compound, case, functional, remark, result
Si4O5N2/Si(001), O atom (bonded to 2 Si at 1.64 to 1.65 Å with an angle of 153°; 2.5 Å from the defect's centre; 4.4 Å into the amorphous Si4O5N2 from the other interface) at a Si dangling bond (backed by two N and one O) with added OH (charge 0; 4.2 Å into the amorphous Si4O5N2 from the interface) in a stack, PBEsol ΔSCF on HSE06 geometries, atoms' shifts narrowly missed their lab check; one small model of the interface, "O 1s binding energy shift with respect to the same atom without the defect 0.21 eV; initial-state part of the defect-induced O 1s BE shift (same atom, with vs. without the defect) 0.26 eV; final-state (screening) contribution to the O 1s binding energy shift relative to the same atom in the defect-free structure -0.05 eV"
Si(001)–SiO2 interface model 4, O atom (bonded to 2 Si at 1.61 to 1.62 Å with an angle of 138°; 2.0 Å from the defect's centre; 3.5 Å into the amorphous SiO2 from the interface) at a Si dangling bond (backed by three O) with added F (charge 0; 2.6 Å into the amorphous SiO2 from the interface) in a stack, HSE06 ΔSCF, atoms' shifts narrowly missed their lab check; one small model of the interface, O 1s binding energy shift with respect to the same atom without the defect 0.32 eV
amorphous In-Ga-Zn oxide (In:Ga:Zn = 4:1:1), hydroxyl's O at an O vacancy holding two H (charge +2), HSE06 ΔSCF on r2SCAN geometries, "a learned potential made the glass; without the cell's charged background, about 0.2 eV higher per unit of positive charge; some sites aren't minima in HSE06; some sites include a lasting rearrangement of the glass", "average O 1s chemical shift from the mean oxygen binding energy in the defect-free film (7 sites) 1.65 eV; shift in O 1s core-electron binding energy (ΔCEBE) from the O average of the film without defects, minimum of 7 sites 1.24 eV; O 1s core-level shift (CLS) from the mean O 1s BE of the defect-free film, maximum across 7 sites 2.05 eV"
amorphous In2O3, "O atom (neighbours In at 2.09 Å (which has 5 O), In at 2.15 Å (5 O), In at 2.19 Å (5 O), In at 2.31 Å (6 O)), pristine structure from quench run 7", r2SCAN ΔSCF, not checked against measurements; a learned potential made the glass, ΔE_B(O 1s) with respect to the pristine-film O average 0.07 eV